Simulation summary

formula	system	theory	remark	result
[Ru(H₂PO₄)(H₂O)₅]2+ cation in aqueous media	octahedral, doublet, ligand bound by 1 phosphoryl O, protonated at phosphoryl O ×2; ligand, in any protonation state: phosphate	B3LYP-D4/C-PCM with no outer waters	-	bond length from Ru to the ligand's phosphoryl O 2.002 Å; shortest Ru–OH2 bond length 2.039 Å; greatest ruthenium–oxygen bond length to an aqua ligand 2.088 Å
amorphous indium gallium oxide (2:1 In:Ga) with one O replaced by N	on a fourfold-coordinated O site with In neighbors at 2.14, 2.16, 2.20 and 2.38 Å in the defect-free host	r2SCAN	a learned potential made the glass; not checked against measurements, and a related check on crystals missed; one site in one model	ΔE_rxn of O vacancy filling (½N₂ reference, charge 0 → -1, EF = EC, negative when favored) 0.57 eV; ΔE_rxn of O vacancy filling (½N₂ reference, charge +2 → -1, EF = EC, negative when favored) 0.68 eV
low-density a-InGaZnO₄ (ρ = 4.75 g/cm³)	O atom (neighbours Ga at 1.87 Å (which has 4 O), In at 2.09 Å (6 O), In at 2.12 Å (5 O)), defect-free quenched configuration #5	HSE06 ΔSCF on r2SCAN geometries	not checked against measurements; a learned potential made the glass	O 1s XPS binding energy shift vs. the mean over O atoms in the defect-free film -0.43 eV
amorphous In-Ga-Zn oxide (In:Ga:Zn = 2:1:3)	O atom (bonded to 2 In and 2 Zn; 2.41 Å from the defect) at interstitial H (charge -1; as H on metal; nearest metals Zn at 1.6 Å, Zn at 1.9 Å, Zn at 2.1 Å, Zn at 2.3 Å and Zn at 3.0 Å)	r2SCAN	such values missed their lab check; a learned potential made the glass; usually not the lowest form at this charge; the sign means little, as η is near 1	¹⁷O quadrupolar coupling constant C_Q -3.08 MHz; asymmetry ηQ of the quadrupole coupling tensor 0.93